BiScSeTe2 (R3m)
functional: PET-MAD-S 1.6+D3(BJ) (machine-learned potential)
elastic constant C44: 23.80 GPa

face-centered cubic Li
functional: r²SCAN
elastic constant C44: 10.61 GPa
Poisson's ratio (Voigt–Reuss–Hill average): 0.322
lab value: Li (bcc, Im-3m): Poisson's ratio = 0.36

CdZnO2 (P-4m2)
functional: MACE-MPA-0 (machine-learned potential)
elastic constant C44: 38.17 GPa
Poisson's ratio (Voigt–Reuss–Hill average): 0.387
polycrystalline longitudinal sound velocity: 4.907 km/s
aggregate shear-wave velocity VS: 2.110 km/s
Debye temperature from elastic constants: 290.9 K

SiSn (P6_3mc)
functional: PET-OMAD-S (machine-learned potential)
elastic constant C44: 26.56 GPa
Poisson's ratio (Voigt–Reuss–Hill average): 0.284
empirical Vickers hardness estimate: 4.419 GPa
polycrystalline longitudinal sound velocity: 4.623 km/s
aggregate shear-wave velocity VS: 2.541 km/s
Debye temperature from elastic constants: 281.5 K

CdHgZn2Se4 (P3m1)
functional: Stillinger-Weber (force field)
elastic constant C44: 21.46 GPa

face-centered cubic Pt
functional: optB88-vdW
elastic constant C44: 62.13 GPa
lab value: C44 = 76.5 GPa (single crystal, 300 K)

TaSi5C6 (P3m1)
functional: PET-OMat-S (machine-learned potential)
elastic constant C44: 87.51 GPa
Poisson's ratio (Voigt–Reuss–Hill average): 0.234
polycrystalline longitudinal sound velocity: 8.774 km/s
aggregate shear-wave velocity VS: 5.173 km/s
Debye temperature from elastic constants: 764.6 K

La2FeAlO6 (P4/mmm)
functional: SevenNet-0 (machine-learned potential)
elastic constant C44: 90.53 GPa